First-principles data

crystal & case & theory & remark & result \\
\hline
amorphous In-Ga-Zn-O (In:Ga:Zn = 2:1:3) & Zn atom (neighbours O at 1.97, 1.97, 1.98 and 2.11 Å; nearest metal Ga at 2.95 Å), defect-free, quenched sample 3 & r2SCAN & not checked against measurements; a learned potential made the glass & Zn 1s binding energy shift in the initial-state approximation, relative to the Zn mean in the pristine film -0.06 eV \\
amorphous InGaZnO4 (cooled at 270 K/ps) & Zn atom (neighbours O at 1.91 and 1.94 Å; H at 1.55 Å; nearest metal Zn at 2.95 Å; 1.55 Å from the defect) at an O vacancy with one H 2.1 Å away (charge -1; as H on metal; the missing O was bonded to 1 Ga and 3 Zn; the metals nearest to the vacant site are Ga at 1.7 Å, Zn at 1.8 Å, Zn at 2.0 Å, Zn at 2.6 Å and Zn at 2.7 Å) & r2SCAN & not checked against measurements; a learned potential made the glass; it may ionize in a larger cell; metals trap two of the electrons, and in HSE06 such forms are almost never as stable as charge +1; includes a lasting rearrangement of the glass; without the cell's charged background, about 0.2 eV higher per unit of positive charge; with the core hole its sign may differ & Zn 1s binding energy shift in the initial-state approximation, relative to the Zn mean in the pristine film 0.56 eV; initial-state zinc 1s core-electron binding energy minus that of the same atom without the defect 0.46 eV \\
amorphous Ga-Zn-O with Ga:Zn = 5:1 & Zn atom (bonded to 5 O; 3.67 Å from the defect) at interstitial H (charge +1; as a hydroxyl; nearest metals Ga at 2.4 Å, Ga at 2.5 Å, Ga at 2.7 Å, Ga at 3.1 Å and Ga at 3.4 Å) & r2SCAN & not checked against measurements; a learned potential made the glass; includes a lasting rearrangement of the glass; without the cell's charged background, about 0.2 eV higher per unit of positive charge; with the core hole its sign may differ & Zn 1s binding energy shift in the initial-state approximation, relative to the Zn mean in the pristine film 0.03 eV; initial-state zinc 1s core-electron binding energy minus that of the same atom without the defect 0.09 eV \\
amorphous Ga-Zn-O with Ga:Zn = 1:5 & Zn atom (bonded to 4 O; 3.79 Å from the defect) at an O vacancy (charge 0; the missing O was bonded to 4 Zn; nearest metals Zn at 1.6 Å, Zn at 1.7 Å, Zn at 1.7 Å, Zn at 2.0 Å and Zn at 3.1 Å) & r2SCAN & not checked against measurements; a learned potential made the glass; with the core hole its sign may differ & Zn 1s binding energy shift in the initial-state approximation, relative to the Zn mean in the pristine film 0.22 eV; initial-state zinc 1s core-electron binding energy minus that of the same atom without the defect 0.05 eV \\
amorphous In-Zn oxide (In:Zn = 1:3) & Zn atom (bonded to 4 O; 3.56 Å from the defect) at an O vacancy holding one H (charge +1; as H on metal; the missing O was bonded to 2 In and 2 Zn; nearest metals Zn at 1.9 Å, Zn at 2.2 Å, In at 2.4 Å, In at 2.4 Å and Zn at 3.1 Å) & r2SCAN & not checked against measurements; a learned potential made the glass; without the cell's charged background, about 0.2 eV higher per unit of positive charge; with the core hole its sign may differ & Zn 1s binding energy shift in the initial-state approximation, relative to the Zn mean in the pristine film -0.01 eV; initial-state zinc 1s core-electron binding energy minus that of the same atom without the defect 0.06 eV \\
amorphous In-Zn-O with In:Zn = 1:2 & Zn atom (bonded to 4 O; to 5 O without the defect; 2.87 Å from the defect) at an O vacancy with one H 2.9 Å away (charge -1; as H on metal; the missing O was bonded to 1 In and 3 Zn; the metals nearest to the vacant site are Zn at 1.5 Å, Zn at 1.6 Å, Zn at 1.9 Å, In at 2.7 Å and In at 2.9 Å) & r2SCAN & not checked against measurements; a learned potential made the glass; metals trap two of the electrons, and in HSE06 such forms are almost never as stable as charge +1; without the cell's charged background, about 0.2 eV higher per unit of positive charge; with the core hole its sign may differ & Zn 1s binding energy shift in the initial-state approximation, relative to the Zn mean in the pristine film 0.07 eV; initial-state zinc 1s core-electron binding energy minus that of the same atom without the defect 0.10 eV \\
amorphous In-Ga-Zn-O (In:Ga:Zn = 2:1:2) & Zn atom (bonded to 4 O; 3.19 Å from the defect) at an O vacancy (charge +2; the missing O was bonded to 1 In, 1 Ga and 2 Zn; nearest metals Ga at 2.1 Å, Zn at 2.4 Å, In at 2.6 Å, Zn at 2.8 Å and In at 3.1 Å) & r2SCAN & not checked against measurements; a learned potential made the glass; includes a lasting rearrangement of the glass; without the cell's charged background, about 0.2 eV higher per unit of positive charge; with the core hole its sign may differ & Zn 1s binding energy shift in the initial-state approximation, relative to the Zn mean in the pristine film 0.41 eV; initial-state zinc 1s core-electron binding energy minus that of the same atom without the defect 0.08 eV \\
amorphous Ga-Zn-O with Ga:Zn = 1:1 & Zn atom (bonded to 4 O; 2.80 Å from the defect) at interstitial H (charge +1; as a hydroxyl; nearest metals Ga at 2.4 Å, Zn at 2.7 Å, Ga at 2.8 Å, Zn at 2.8 Å and Ga at 3.4 Å) & r2SCAN & not checked against measurements; a learned potential made the glass; without the cell's charged background, about 0.2 eV higher per unit of positive charge; with the core hole its sign may differ & Zn 1s binding energy shift in the initial-state approximation, relative to the Zn mean in the pristine film 0.08 eV; initial-state zinc 1s core-electron binding energy minus that of the same atom without the defect -0.04 eV \\